## orthorhombic H2I3 [Fdd2]
r²SCAN+rVV10 results
real part of the dielectric constant at a wavelength of 633 nm: -6.3
imaginary part of the dielectric function at 633 nm: 0.58

## orthorhombic Sn4RhLa2 [Amm2]
r2SCAN meta-GGA results
real part of the dielectric constant at a wavelength of 633 nm: 1.9
imaginary part of the dielectric function at 633 nm: 19

## tetragonal In2Rh4SrGe4 [I-42m]
r2SCAN meta-GGA results
real part of the dielectric constant at a wavelength of 633 nm: 15
imaginary part of the dielectric function at 633 nm: 26

## Zr6IrIn [R-3]
r2SCAN meta-GGA results
real part of the dielectric constant at a wavelength of 633 nm: -4.5
imaginary part of the dielectric function at 633 nm: 24

## rhombohedral NiS
r2SCAN meta-GGA results
real part of the dielectric constant at a wavelength of 633 nm: -2.7
imaginary part of the dielectric function at 633 nm: 20

## MnGeAsO [P4/nmm]
r²SCAN+rVV10 results
real part of the dielectric constant at a wavelength of 633 nm: 6.6
imaginary part of the dielectric function at 633 nm: 8.1

## orthorhombic Ga2ZnMg3 [Ibam]
r2SCAN meta-GGA results
real part of the dielectric constant at a wavelength of 633 nm: 0.97
imaginary part of the dielectric function at 633 nm: 53

## Sc6SnTe5 [C2/m]
r²SCAN+rVV10 results
real part of the dielectric constant at a wavelength of 633 nm: 5.3
imaginary part of the dielectric function at 633 nm: 8.9

## tetragonal CaSr [P4/mmm]
r2SCAN meta-GGA results
real part of the dielectric constant at a wavelength of 633 nm: -8.9
imaginary part of the dielectric function at 633 nm: 4.2

## tetragonal Sn2Ti4N [I4/mmm]
r2SCAN meta-GGA results
real part of the dielectric constant at a wavelength of 633 nm: 2.8
imaginary part of the dielectric function at 633 nm: 17

## Cu4AuZn8 [I4/mmm]
r2SCAN meta-GGA results
real part of the dielectric constant at a wavelength of 633 nm: -24
imaginary part of the dielectric function at 633 nm: 34

## orthorhombic InZn6Cu6 [Immm]
r2SCAN meta-GGA results
real part of the dielectric constant at a wavelength of 633 nm: -31
imaginary part of the dielectric function at 633 nm: 27

## tetragonal In4Zn3MgLa2 [P-4m2]
r2SCAN meta-GGA results
real part of the dielectric constant at a wavelength of 633 nm: -1.8
imaginary part of the dielectric function at 633 nm: 22

## orthorhombic AuPd3Sr4 [Pmm2]
r2SCAN meta-GGA results
real part of the dielectric constant at a wavelength of 633 nm: -1.3
imaginary part of the dielectric function at 633 nm: 14

## orthorhombic Sn2In3Ag [Cmmm]
r2SCAN meta-GGA results
real part of the dielectric constant at a wavelength of 633 nm: -40
imaginary part of the dielectric function at 633 nm: 23

## TmRhB4 [Pbam]
r2SCAN meta-GGA results
real part of the dielectric constant at a wavelength of 633 nm: 9.8
imaginary part of the dielectric function at 633 nm: 13

## hexagonal ScTe [P63/mmc]
r2SCAN meta-GGA results
real part of the dielectric constant at a wavelength of 633 nm: -1.9
imaginary part of the dielectric function at 633 nm: 3.4

## tetragonal SmB2C2 [P4/mbm]
r2SCAN meta-GGA results
real part of the dielectric constant at a wavelength of 633 nm: 0.05
imaginary part of the dielectric function at 633 nm: 5.6

## cubic Zn4VSc [F-43m]
r2SCAN meta-GGA results
real part of the dielectric constant at a wavelength of 633 nm: 11
imaginary part of the dielectric function at 633 nm: 26

## orthorhombic CoP [Cmc21]
r2SCAN meta-GGA results
real part of the dielectric constant at a wavelength of 633 nm: 9.8
imaginary part of the dielectric function at 633 nm: 24

## monoclinic Al3ZnMg [P21/m]
r2SCAN meta-GGA results
real part of the dielectric constant at a wavelength of 633 nm: -41
imaginary part of the dielectric function at 633 nm: 31

## rhombohedral Al8Hf3Sc [R3m]
r2SCAN meta-GGA results
real part of the dielectric constant at a wavelength of 633 nm: 5.9
imaginary part of the dielectric function at 633 nm: 34

## NdFe4Al8 [I4/mmm]
r2SCAN meta-GGA results
real part of the dielectric constant at a wavelength of 633 nm: 0.11
imaginary part of the dielectric function at 633 nm: 19

## orthorhombic Sn2NiMg8 [Immm]
r2SCAN meta-GGA results
real part of the dielectric constant at a wavelength of 633 nm: -8.5
imaginary part of the dielectric function at 633 nm: 45